First-principles data

Formula; Case; Method; Remark; Result
clean Ge(001)-2×1; "reaction AlCl3(g) → AlCl2* + Cl* (dissociative adsorption; the two halves go to the two atoms of one dimer) at whichever two nearby dimer atoms give the lowest path (bare Ge and bare Ge), 2.56 nm² cell"; HSE06-D3(BJ)//r2SCAN+rVV10; "r2SCAN+rVV10 missed its lab check on barriers; the saddle may be that of another motion"; "surface reaction barrier from the adsorbed reactant, E_act 0.51 eV; saddle-point energy relative to the separated reactants -1.44 eV; E_a,rev 0.05 eV; E_a,overall (largest energy increase from any state to a later one) 0.51 eV"
low-cristobalite SiO2(101) carrying 4.9 single (Q³) SiOH groups per 100 Å²; reaction O-H* + SiMe(NMe2)3 → O-SiMe(NMe2)2* + HNMe2 (first ligand exchange), periodic cell with a 1.63 nm² cross section; HSE06-D3(BJ)//r2SCAN+rVV10; r2SCAN+rVV10 missed its lab check on barriers; "E(TS) − E(adsorbed reactants) 0.71 eV; relative energy of the TS (separated reactants = 0) -0.35 eV; ΔE‡_rev (adsorbed products → TS) 1.16 eV; overall energy barrier including desorption (largest rise from any state to a subsequent one) 0.71 eV"